Calculated properties

Within PET-MAD-S 1.6 (machine-learned potential), Sr2SH2 (space group P-3m1) is found to have an incompressibility of 45 GPa.
Within DFT-PBEsol, Ni7Mn (space group R-3m) is found to have an incompressibility of 215 GPa.
Within DFT-PBEsol, RhHf (space group P4/mmm) (on the lattice of TaRh) (remark: doubtful) is found to have an incompressibility of 270 GPa.
Within DFT (r2SCAN), Ca2ZrO2Se2 (space group I4/mmm) is found to have an incompressibility of 83 GPa.
Within MACE-MPA-0 (machine-learned potential), PbZr2La (space group Cmcm) is found to have an incompressibility of 62 GPa.
BiCa3ClBr2 (space group P4/mmm) was studied in SevenNet-0+D3(BJ) (machine-learned potential), where its incompressibility equals 35 GPa.
Pb2SrTe2Se (space group Immm) was studied in DFT-PBEsol, where its incompressibility equals 44 GPa.
Within MACE-MPA-0 (machine-learned potential), InGa6N7 (space group R3m) is found to have an incompressibility of 148 GPa.
Within MACE-MPA-0 (machine-learned potential), zinc tantalate (ZnTa2O6) (space group P4_2/mnm) is found to have an incompressibility of 182 GPa.
Within PET-OMat-S (machine-learned potential), Pt6TiCa (space group P4/mmm) is found to have an incompressibility of 170 GPa.
Within PET-OMat-S (machine-learned potential), ZnNi9Sb2 (space group I4/mmm) (I4/mmm order with 67% unlike pairs) is found to have an incompressibility of 170 GPa.
Within SevenNet-l3i5 (machine-learned potential), Sr2AsBr (space group R-3m) is found to have an incompressibility of 30 GPa.
Within DFT-PBEsol, V7Ge (space group Pm-3) is found to have an incompressibility of 198 GPa.
Within hybrid DFT (HSE06), hexagonal niobium diboride is found to have an incompressibility of 310 GPa.
Ga5NPAs3 (space group P1) (P1 order with 45% unlike pairs) was studied in PET-OMat-S (machine-learned potential), where its incompressibility equals 72 GPa.
NiSr3As2O9 (space group P-3m1) was studied in MACE-MPA-0 (machine-learned potential), where its incompressibility equals 136 GPa.
Zr2WVC4 (space group R-3m) was studied in MACE-MPA-0 (machine-learned potential), where its incompressibility equals 309 GPa.
Within DFT (r2SCAN), FeMnSi2 (space group P4/mmm) is found to have an incompressibility of 265 GPa.
Rb2AsGeH (space group P2_1/m) was studied in PET-MAD-S 1.6 (machine-learned potential), where its incompressibility equals 22 GPa.
Within DFT (r2SCAN), Ga4C3 (space group R-3m) (on the lattice of Al4C3) is found to have an incompressibility of 213 GPa.
Co3TiB2 (space group P6/mmm) was studied in DFT-PBEsol, where its incompressibility equals 269 GPa.
NbSbO5 (space group P4/nmm) was studied in DFT-PBEsol, where its incompressibility equals 104 GPa.
Within DFT (r2SCAN), KLaCl4 (space group P4/mmm) is found to have an incompressibility of 31 GPa.
Pt2Ge3Se5 (space group R-3m) was studied in PET-MAD-S 1.6 (machine-learned potential), where its incompressibility equals 80 GPa.
Within MACE-MPA-0 (machine-learned potential), InPtNb (space group P-62m) is found to have an incompressibility of 151 GPa.
Within PET-MAD-S 1.6 (machine-learned potential), HfSiSe (space group P4/nmm) is found to have an incompressibility of 84 GPa.
LiO2Br (space group P4_2/ncm) was studied in SevenNet-l3i5+D3(BJ) (machine-learned potential), where its incompressibility equals 39 GPa.
ordered NaIn0.5Al0.5Te2 (space group I-4) was studied in DFT (r2SCAN), where its incompressibility equals 23 GPa.
Within PET-OMat-S (machine-learned potential), HgCd2PbSe4 (space group Aem2) is found to have an incompressibility of 39 GPa.
Al4TeSe5 (space group C2) was studied in MACE-MPA-0 (machine-learned potential), where its incompressibility equals 68 GPa.
Within PET-OMat-S (machine-learned potential), PdFe6Mn (space group Pmm2) is found to have an incompressibility of 93 GPa.
Within PET-OMat-S (machine-learned potential), MnTiWReTa4 (space group Pmm2) is found to have an incompressibility of 214 GPa.